Calculated properties

PET-OMat-S+D3(BJ) (machine-learned potential) predicts that monoclinic ordered MoS0.5SeTe0.5 in Pm, #6 (uniaxial strain ε = -1% along [010]) has a cell volume per atom of 20.2 Å³ per atom.